An ordered monolayer of the silanetriol C7H10O3Si (O-H* + R-Si(OH)3 → O-Si(OH)2R* + H2O, R = benzyl) on β-Si3N4(0001) surface with 6.0 OH/nm² and 6.0 NH/nm² (2 molecules/nm², 1 per cell) was studied in rev-vdW-DF2 (remark: the silanes aren't cross-linked), where its mean number of bonds to the surface equals 1 per molecule and its bond length from the molecule's Si to the surface's O equals 1.63 Å.

Within LAK on r²SCAN geometries, an In atom (bonded to 5 O and 1 H; to 5 O without the defect; 2.25 Å from the defect) at an O vacancy with one H 4.1 Å away (charge +1; as H on metal; the missing O was bonded to 2 Ga and 1 Zn; the metals nearest to the vacant site are Zn at 2.0 Å, Ga at 2.5 Å, Ga at 3.3 Å, In at 3.6 Å and In at 3.7 Å) in a-InGaZnO4 (low density, 4.75 g/cc) (remark: such values missed their lab check, which had only other elements; a learned potential made the glass; includes a lasting rearrangement of the glass) is found to have a quadrupole coupling C_Q of ¹¹⁵In of 145 MHz.

Within LAK on r²SCAN geometries, an O atom (bonded to 1 In, 1 Ga and 1 Zn; 2.62 Å from the defect) at interstitial H (charge +1; as a hydroxyl; nearest metals In at 2.3 Å, In at 2.5 Å, In at 2.6 Å, Zn at 2.7 Å and In at 2.8 Å) in amorphous multicomponent oxide with In, Ga and Zn cations in a mole ratio of 3:2:1 (remark: such values missed their lab check; a learned potential made the glass) is found to have a quadrupole coupling C_Q of ¹⁷O of 4.73 MHz.

Within r²SCAN+rVV10, a zero-bias MIM junction of FE HfO2(111) (Pca2_1) with Ru(0001) on both sides (6 cation planes thick, hcp Ru strained to fit the film, abrupt single-domain model, polarization counted from cubic fluorite, with 1 O added for each outermost cation at its top interface) (remark: not checked against measurements; such voltages were far off in lab checks, mostly with the wrong sign) is found to have a built-in voltage (top electron barrier minus bottom, at zero displacement field) of 0.75 V.

An O atom (bonded to 3 Ga; 2.78 Å from the defect) at an O vacancy (charge 0; the missing O was bonded to 3 Ga; nearest metals Ga at 1.4 Å, Ga at 1.7 Å, Ga at 2.3 Å, Ga at 3.3 Å and Ga at 3.4 Å) in glassy Ga2O3 was studied in HSE06 on r²SCAN geometries (remark: such values missed their lab check; a learned potential made the glass; includes a lasting rearrangement of the glass), where its quadrupole coupling C_Q of ¹⁷O equals 5.57 MHz.

CH3* dissociation to CH2* and H* on the Ir(211) surface at a precoverage of 8.2 CH3 nm⁻² (slab area 1.09 × 10⁻¹⁴ cm² per cell) was studied in r²SCAN+rVV10//rev-vdW-DF2 (remark: not checked against measurements; the layer rearranges into a higher form than its reference, and a lower one may exist), where its reaction energy (each species adsorbed separately) equals -0.27 eV.

The etch step (*Ge)(*Si)(*SiCl)GeCl + H(g) → (*Si)(*SiCl)GeHCl + *Ge• (H• breaking the Ge-Ge back bond) on Cl/Si0.5Ge0.5(100)-(2×1) at a coverage of one Cl on each dimer atom (at a site with one Ge that starts bonded to Cl at 2.16, Si at 2.40, Si at 2.47 and Ge at 2.44 Å, whose 2.44 Å bond breaks, 1.22 nm² cell) was studied in HSE06-D3(BJ)//r²SCAN+rVV10 (remark: not checked against measurements; one random arrangement of the alloy), where its reaction energy (from the separated reactants to the product) equals -0.79 eV.

Within PBEsol on r²SCAN geometries, Mg on Cu's site in amorphous Cu50Zr50 (mean over sites) (remark: not checked against measurements; a learned potential made the glass) is found to have a substitution energy (against bulk Mg and bulk Cu) of 1.10 eV.

the aqueous cleavage of the Si-N bond of SiF3-NHCH3 (a cluster model of SiCN) by water (3 further explicit waters, in pure water, associative path) was studied in ωB97M-V/C-PCM//B3LYP-D4 (remark: this method missed its lab check; the change with temperature is unreliable; ωB97M-V's Si-N barriers are far below those from measured etch rates), where its log10 of the Eyring rate per bond in s⁻¹ (80 °C, in pure water) equals 6.0 and its log10 of the Eyring rate per bond in s⁻¹ (160 °C, in pure water) equals 6.6.

Within optB88-vdW//rev-vdW-DF2, the surface reaction H2O_ads → OH_ads + H_ads on Mo(110) with 4.5 × 10¹⁴ cm⁻² of preadsorbed N(CH3)2 (slab area 1.12 × 10⁻¹⁴ cm² per cell) (remark: the same calculation in rev-vdW-DF2 missed its lab check on clean surfaces' barriers; the layer rearranges into a higher form than its reference, and a lower one may exist) is found to have an activation barrier from the adsorbed reactant of 0.38 eV and a reverse activation barrier from the separately adsorbed products of 1.84 eV.

Within binary-encounter-Bethe (BEB) theory on G0W0 levels//ωB97X-D3(BJ), gaseous CrO2(OH)(OiPr) (name: hydroxo(isopropoxo)dioxochromium) (remark: not checked against measurements) is found to have a peak total electron-impact ionization cross section of 18.3 Å² and an electron energy at the peak of the ionization cross section of 89 eV.

Within r²SCAN+rVV10, the reaction Ti* + 4 F* + SiH4(g) → Ti vacancy + TiHF3(g) + SiH3F(g) at a top Ti atom (originally bonded to 4 O and 2 F) on anatase TiO2(101) covered with 10.3 F per nm² (periodic surface cell, 1.16 nm² in area) (remark: this method missed its lab check on which materials etch) is found to have an overall reaction energy per atom removed of 4.50 eV.

The band of the antisymmetric C-H stretch of CH2 bonded to Al and C (mixed with the antisymmetric C-H stretch of CH3 bonded to C; one mode per cell) at the reacting site after the step O-H* + AlEt3 → O-AlEt2* + C2H6 on hydroxylated m-HfO2(-111) (2.3 terminal OH and 2.3 μ-OH per nm²) (computational cell 1.3 nm² in area) was studied in rev-vdW-DF2 (remark: not checked against measurements; the product may have lower forms), where its infrared intensity (per cell, field normal to the surface) equals 0.0 km/mol.

Within HSE, interstitial H near the interface of SiO2 on GaN(1-100) (0.1 Å into the amorphous SiO2 from interface 1, bonded to 1 N at charge +1, bonded to 1 N at charge -1) (remark: one site in one model; the H stays a proton, with its electrons on the stack's own atoms; this method missed its lab check) is found to have a transition level above valence band of GaN (0/-1) of 2.95 eV, a transition level below conduction band of GaN (0/-1) of 0.26 eV, a transition level above valence band of amorphous SiO2 (0/-1) of 3.85 eV and a transition level below conduction band of amorphous SiO2 (0/-1) of 3.63 eV.

Within r²SCAN with a full core hole, an O atom (neighbours Zn at 1.94 Å (which has 4 O), Zn at 1.96 Å (4 O), Zn at 1.97 Å (4 O), In at 2.36 Å (6 O)) in amorphous multicomponent oxide with In, Ga and Zn cations in a mole ratio of 1:3:6 (quenched, defect-free, sample ID 8, 1 eV broadening applied, energy calibrant: measured ZnO peak) (remark: such values missed their lab check; a learned potential made the glass) is found to have an onset of the O K-edge absorption (where the cross-section reaches 0.25 Mb) of 531.91 eV, a centroid of the O K-edge absorption (over 528 to 548 eV) of 538.55 eV, a peak energy of the O K-edge absorption (1st of 4 peaks) of 533.9 eV, a peak energy of the O K-edge absorption (2nd of 4 peaks) of 535.3 eV, a peak energy of the O K-edge absorption (3rd of 4 peaks) of 538.6 eV and a peak energy of the O K-edge absorption (4th of 4 peaks) of 544.5 eV.

the reactant complex of the gas-phase ligand exchange Ir(Me-amd)(CO)2 + Al(CH3)3 → Ir(CH3)(CO)2 + Al(Me-amd)(CH3)2 (singlet; Me-amd: N,N'-dimethylacetamidinate) was studied in r²SCAN-D4//ωB97X-D3(BJ) (remark: not checked against measurements), where its enthalpy at 298 K relative to the separated reactants equals -84.3 kJ/mol.